Simulation summary

At the GGA-PBE level, niobium diarsenide (NbAs2) in C2/m shows a magnetic moment of 0.0 μB per atom.